| Crystal | Space group | System | Functional | Remark | Result |
|---|---|---|---|---|---|
| VSnMnF$_6$ (10$\bar{1}$0) surface | #163 | Mn (out of MnV) termination above a half layer of F, a half layer of F, V (out of MnV) and Sn$_2$F$_4$, from the bulk band edges | HSE06 hybrid DFT | - | ionization potential (IP) 4.98 eV |
| BaYCuSe3 | Cmcm | Co on Cu's site | HSE06 hybrid DFT | - | (+/0) level relative to the valence band maximum 1.01 eV; (+/0) level's depth below the conduction band minimum 0.77 eV |
| Hf$_3$Ba$_4$O$_{10}$ | #139 | - | r²SCAN with HSE06 band edges | - | p-type pinning level above the valence band edge 0.81 eV; n-type pinning energy below the conduction band minimum 0.06 eV |
| Y$_6$C$_2$O | #12 | - | r²SCAN+rVV10 | - | shortest Y–C distance 2.39 Å; shortest Y–O distance 2.45 Å |
| corundum (aluminium oxide) | - | Hf substituting for Al adjacent to N substituting for O | HSE06 hybrid DFT | Hf_Al–N_O(+4) may not be converged; shallow levels aren't counted | highest thermodynamically stable charge state 4 e |
| SnTiO$_4$ | #109 | Sb substituting for Sn | r²SCAN with HSE06 band edges | - | unpaired-spin count for q = +1 0.00; unpaired-spin count for q = 0 1; unpaired-spin count for q = -1 0.00 |
| WSeS | P-3m1 | N on Se's site | r²SCAN+rVV10 with HSE06 band edges | - | (0/-) level relative to the valence band maximum 0.21 eV; (0/-) level's depth below the conduction band minimum 1.18 eV |
| neptunyl(VI) fluoride (0001) surface | #166 | O termination above NpF$_2$ | r²SCAN+rVV10 | - | outward displacement of the outermost O atoms relative to the slab centre 0.03 Å |
| Cd$_2$BiAg$_3$O$_6$ | #12 | Sn substituting for Bi | r²SCAN with HSE06 band edges | - | unpaired-spin count for q = 0 1; unpaired-spin count for q = -1 0.00 |
| Ga$_2$CuAsTe$_2$ | #119 | Mg substituting for Ga | HSE06 hybrid DFT | - | (0/-) level relative to the valence band maximum 0.03 eV; (0/-) level's depth below the conduction band minimum 0.91 eV |
| Al4SnO7 | Pmn21 | In on Sn's site | DD-RSH-CAM | - | (+/0) level relative to the valence band maximum 1.70 eV; (+/0) level's depth below the conduction band minimum 4.52 eV; (0/-) level relative to the valence band maximum 3.45 eV; (0/-) level's depth below the conduction band minimum 2.77 eV |
| potassium hypophosphite (001) surface | #15 | H termination above O, from the bulk band edges | r2SCAN meta-GGA | - | ionization potential (IP) 6.23 eV |
| tetragonal rutile stannic oxide | - | Al substituting for Sn adjacent to Nb substituting for Sn | HSE06 hybrid DFT | shallow levels aren't counted | highest thermodynamically stable charge state 1 e; lowest stable charge state 0 e |
| AlIn$_3$As$_4$ (110) surface | #215 | As termination above 2 In, from the bulk band edges | HSE06 hybrid DFT | - | electron affinity χ 4.32 eV |
| Er$_3$LaS$_6$ (001) surface | #11 | S termination above ErS, from the bulk band edges | r2SCAN meta-GGA | 4f levels left out | ionization potential (IP) 5.31 eV |
| gamma-lithium iodate (010) surface | - | O termination above O, from the bulk band edges | r2SCAN meta-GGA | - | electron affinity χ 3.41 eV |